ZrHf<sub>5</sub>C<sub>2</sub>P<sub>2</sub> in Amm2, No. 38 / GGA-PBEsol / density of states within about 0.4 eV of the Fermi level 0.374 states/eV per atom / energy of mixing from Zr3CP and Hf3CP in the Cmcm structure 5.576 meV/atom
Ga<sub>2</sub>Ta<sub>3</sub>Zr in Fmm2, No. 42, Sn substitutional on Ta (Sn<sub>Ta</sub>) (next to 4 Ga, 8 Ta and 3 Zr), substituted fraction x = 1/18 / v2-sregTM / density of states within about 0.4 eV of the Fermi level 0.491 states/eV per atom